DFT results

Task: estimate the r2SCAN+SOC result for L12 TaRh₃ in Pm3̄m.
Answer: density of states within about 0.2 eV of the Fermi level 0.485 states/eV per atom and mean Fermi velocity 5.554 10⁵ m/s

Task: estimate the HSE03 result for the (010) surface plane of ZrVS₄ in Pc (6.0 Å thin film).
Answer: computed band gap 1.61 eV

Q: What does PBEsol give for the (110) surface plane of Zr₂CoGa in P2₁/m (9.1 Å thin film)?
A: The work function is 4.56 eV.

Q: What does rMS-RPBEl give for Co₂PdNi in P6̄m2?
A: The magnetic moment is 1.19 μB per atom.

Task: estimate the vdW-DF-cx result for Sn_V in BaRuV₂O₈ in P3̄m1 (1-in-6 replacement).
Answer: density of states within about 0.4 eV of the Fermi level 0.282 states/eV per atom, spin polarisation near the Fermi level -75.69 %, net spin moment of the cell 6.987 μB and largest spin moment on one atom 1.455 μB

Q: What does PBEsol+DMFT give for LaCu₂O₄ in I4₁/a (remark: doubtful: the cells may differ in a second way, such as a distortion that only some of them made, so their differences needn't come from the stated change)?
A: The largest lasting moment of a d shell in the paramagnet is 0.308 μB.

Q: What does HISS give for the (101) surface plane of Sr₂Sb₂Te in I4/mmm (16.6 Å thin film)?
A: The computed band gap is 0.41 eV.

Task: estimate the PBEsol result for the (112̄0) surface plane of SrZn₂F₆ in P3̄1m (5.3 Å thin film).
Answer: electron affinity 3.28 eV

Q: What does HSE06 give for Co₂Fe₃Ni₃ in P4mm?
A: The density of states within about 0.4 eV of the Fermi level is 0.299 states/eV per atom, the spin polarisation near the Fermi level is -29.79 % and the largest spin moment on one atom is 3.264 μB.

Q: What does r2SCAN give for Zr₅Ge₄ in P6₃/mcm?
A: The density of states within about 0.4 eV of the Fermi level is 0.483 states/eV per atom.

Q: What does MACE-MPA-0 (machine-learned potential) give for Mn_Si (site 2 of 2) in 4H-SiC in P6₃mc (1-in-16 replacement)?
A: The substitution energy is 2.40 eV.

Q: What does r2SCAN+rVV10 give for neutral V_Ni (site 5 of 6) in Pt₂Ni₆Ge₃Si₅ in Pm (32-atom cell, μi = μi(pure element))?
A: The formation energy is 1.70 eV.

Task: estimate the r2SCAN result for Hf_Nb in Heusler NbNi₂Ga in Fm3̄m (1-in-8 replacement).
Answer: density of states within about 0.4 eV of the Fermi level 0.626 states/eV per atom

Q: What does HSE06 give for neutral Hᵢ in BaSrFeO₄ in Cmcm (calculated in a cell of 28 atoms) (remark: doubtful: the cells may differ in a second way, such as a distortion that only some of them made, so their differences needn't come from the stated change)?
A: The density of states within about 0.4 eV of the Fermi level is 0.003 states/eV per atom.

Q: What does r2SCAN give for neutral V_P (site 1 of 3) in Sr₂CuNi₃P₄ in P4̄m2 (calculated in a cell of 30 atoms)?
A: The mean outward shift of the defect site's first shell of neighbours is 0.120 Å and the largest shift of a host atom is 0.126 Å.

Task: estimate the TM result for Ag_Mg (site 1 of 2) in MgCdTe₂ in R3m (1-in-8 replacement) (remark: doubtful).
Answer: net spin moment of the cell 0.481 μB and largest spin moment on one atom 0.059 μB